First-principles data

When Ba5(AsO4)2(SO4)S [Pm] is calculated with r2SCAN, the average Bader charge of Ba is 1.63 e, the average Bader charge of As is 2.77 e, the average Bader charge of S is 1.32 e and the average Bader charge of O is -1.36 e.
We ran HSE06 on CoTi$_2$S$_4$ [No. 12] and found that its electron effective mass m* is 0.78 m₀.
We ran r2SCAN on SrMgCo$_2$Ge$_2$ [No. 164] and found that its unsigned quadrupole coupling constant (QCC) of Mg is 7.90 MHz, its highest Mg NQR frequency is 2.35 MHz, its EFG V$_{zz}$ (Co) is 3.05 ×10²¹ V/m², its cobalt electric field gradient (EFG) asymmetry parameter is 0.45, its unsigned quadrupole coupling constant (QCC) of Co is 31.0 MHz and its highest Co NQR frequency is 6.51 MHz.
We ran HSE06 on SrSiF [No. 166] and found that its calculated lowest direct bandgap is 1.73 eV and its calculated band gap with SOC is 0.83 eV.
We ran r2SCAN on La$_2$Pd$_3$CuZn$_4$ [No. 115] and found that its optical reflectivity R at 450 nm is 49 %, its optical reflectivity R at 550 nm is 60 %, its optical reflectivity R at 633 nm is 62 % and its optical reflectivity R at 650 nm is 63 %.
We ran r2SCAN on La$_2$Pd$_5$Zn [No. 107] and found that its colour parameter L* is 74, its a* value is 2, its colour coordinate b* is 6 and its C* (CIELAB color) is 6.
We ran r2SCAN on DyZnTl [No. 194] and found that its ρλ product along the least favorable axis is 36.2 ×10⁻¹⁶ Ω m².
When C$_{10}$H$_{12}$N$_6$O$_4$S$_2$ [No. 2] is calculated with r²SCAN+rVV10, the N 2p electron count per atom (filled states) is 3.8, the N 2p-band center vs. VBM (occupied states) is -4.50 eV, the S 3p electron count per atom (filled states) is 2.7 and the S 3p-band center vs. VBM (occupied states) is -4.71 eV.
When CuAgAu$_4$ [No. 12] is calculated with r2SCAN, the average Bader charge of Cu is 0.40 e, the average Bader charge of Ag is 0.25 e and the average Bader charge of Au is -0.16 e.
When Sr$_3$IrO$_6$ [No. 1] is calculated with r2SCAN, the B/G is 2.32, the longitudinal sound velocity v$_L$ is 5.00 km/s, the v$_t$ is 2.61 km/s, the average speed of sound is 2.92 km/s, the T$_{Debye}$ is 359 K and the minimum lattice thermal conductivity is 0.97 W/(m K).
When BaSiH$_6$ [No. 166] is calculated with r²SCAN + spin-orbit coupling, the hole-band spin splitting is 0.00 meV, the α (VB spin splitting) is 0.00 eV Å, the magnitude of the conduction-band spin splitting is 0.00 meV and the SOC-induced spin-splitting parameter α (conduction band) is 0.00 eV Å.
We ran r2SCAN on Ni$_8$GaSi$_2$ [No. 12] and found that its C$_{abs}$/V of a small sphere in water (400–700 nm) is 23 μm²/μm³ and its C$_{abs}$/V of a small sphere in water (700–1350 nm) is 5.1 μm²/μm³.